DFT results

formula  space group  system  theory  V/N [Å^3/atom]
Ra2YBiO6  No. 12  -  DFT (r2SCAN)  16.4
Hf2In2N  R-3m  -  DFT (r2SCAN)  18.7
2H-YCuO2  No. 194  -1.6% strain applied along the [0001] axis  PBEsol+U  14.9
LuMgNO  No. 123  -  rSCAN  11.9